| Crystal | Space group | Case | Functional | Remark | Result |
|---|---|---|---|---|---|
| In₅CaN₂ | P3̄m1 | - | r²SCAN+rVV10 | - | computed electronic band gap 0.00 eV |
| Pb₂Cs₂O₃ | I2₁3 | - | r2SCAN | - | crystal density 6.36 g/cm³; energy above the lowest-energy combination of other phases -52 meV per atom; cohesive energy of the solid 3.61 eV per atom |
| CdInGaTe4 | I-4 | - | r²SCAN+rVV10 | - | computed Kane energy EP of the lowest direct interband transition 3.69 eV; computed offset of the absorption edge above Eg 0.20 eV |
| Fe3Pd | Fm-3m | - | PBE | - | majority-minus-minority spin polarisation of the current 64 %; ω_p²(majority spin) − ω_p²(minority spin) 18.0 eV² |
| W5SiB2 | I4/mcm | - | r2SCAN | - | heat of formation -0.27 eV per atom |
| Ga₃Ta₂Hf₃H | P6₃/mcm | - | PBEsol, quasi-harmonic to first order | - | average linear thermal expansion coefficient at 300 K (PBEsol) 9.2 ppm/°C; average linear thermal expansion coefficient from 300 to 1000 K calculated with PBEsol 10.0 ppm/°C; mode-averaged Grüneisen parameter at 300 K calculated with the PBEsol functional 1.81; PBEsol thermal pressure coefficient at 300 K 4.33 MPa/K |
| ZnCdP₂S₆ | R3 | - | r²SCAN+rVV10 | or more | largest principal effective mass of holes 50 m₀ |
| Nb₂BaO₄ | Pbcm | - | r²SCAN, averaged at 300 K | - | mean hole effective mass mh* 0.61 m₀ |
| HoBi2O4I | P4/mmm | - | r2SCAN | - | ferroelectric double-well depth 0.0 meV per atom; polarisation reversal barrier 0.0 meV per atom |
| SnGaSr | P6₃mc | - | PBE, from the Fermi surface | - | average plasma frequency 3.52 eV |
| ZnBe₂Ni₃ | P4/mmm | - | r2SCAN | - | heat of formation -0.39 eV per atom |
| TaAlBa₂O₆ | Fm3̄m | - | HSE06 | - | computed electronic band gap 5.18 eV |
| In₂RhZr₃Hf₃ | P6̄2m | pair: Hf Zr | PET-MAD, in a cluster expansion on structures that the potential relaxed and DFT didn't | - | disordering temperature T_dis (MLIP-CE) 530 K; complete disordering temperature (MLIP-based cluster expansion) 3720 K; proportion of antisites at 1000 K predicted by a cluster expansion of machine learning interatomic potential energies 32.3 %; energy of ordering from the cluster expansion of a machine-learned force field 21 meV per atom |
| NaInSnO4 | Pnma | - | r2SCAN | - | crystal density 6.12 g/cm³; energy above the lowest-energy combination of other phases 31 meV per atom; cohesive energy of the solid 4.45 eV per atom |
| BiAuCa | P6₃mc | - | HSE06 | - | computed electronic band gap 0.00 eV |
| BaSi₂ | R3̄m | - | r²SCAN+rVV10 | - | magnetization M 0.00 μ_B/atom |
| Cu₄NaKS₄ | P2/m | - | rev-vdW-DF2 | - | crystal density 3.65 g/cm³; energy above the lowest-energy combination of other phases 59 meV per atom; electronic DOS g(EF) 0.48 per eV per atom |
| Ag₄SiO₄ | P4₂/n | - | r2SCAN | - | crystal density 6.65 g/cm³; energy above the lowest-energy combination of other phases -9 meV per atom; cohesive energy of the solid 4.17 eV per atom |
| Pb₂CsCl₄F | I4/mcm | - | r²SCAN+rVV10 | - | computed electronic band gap 3.97 eV |
| La₄B₅H₉O₁₀ | C2 | - | r2SCAN | - | clamped-ion permittivity ε∞ computed with the r2SCAN functional 3.33 |
| PdPo₂ | P3̄m1 | - | PBE | - | heat of formation -0.24 eV per atom |
| AcLaO₂Te | Cmmm | - | r2SCAN | - | electron density-of-states effective mass 0.74 m₀; m*e along the lightest axis 0.48 m₀; m*e along the heaviest axis 2.52 m₀; interband spacing to the next-higher band at the electron band edge 0.22 eV; DOS effective mass md* for holes 2.94 m₀; effective hole mass mh* along the direction of smallest mass 0.53 m₀ |
| TlLi₃ | Fm3̄m | - | anisotropic Eliashberg theory in r²SCAN | - | anisotropic Migdal–Eliashberg critical temperature Tc calculated with r²SCAN 1.6 K |
| Cs₂CN₂HCl | Pnma | - | r2SCAN | - | heat of formation -0.88 eV per atom |